First-principles data

Task: estimate the SCAN+rVV10 result for monoclinic SbN2Se2 in C2/m.
Answer: density of states within about 0.4 eV of the Fermi level 0.318 states/eV per atom

Q: What does r2SCAN give for BaCaTe2 in R-3m?
A: The shear modulus (Hill average) is 20.88 GPa, the Young's modulus (Hill average) is 52.25 GPa, the elastic constant C11 is 60.07 GPa, the elastic constant C12 is 19.25 GPa and the elastic constant C13 is 24.74 GPa.

Task: estimate the TASK result for rhombohedral CdPb2Zn2Se5 in R3m.
Answer: calculated band gap 1.88 eV

Task: estimate the PBEsol result for Mg2HfZr7Zn2 in I4mm (+3% uniaxial strain along [001], other dimensions held).
Answer: density of states within about 0.4 eV of the Fermi level 0.952 states/eV per atom, energy relative to the unstrained cell 4.945 meV/atom and uniaxial stress, positive in tension 2.570 GPa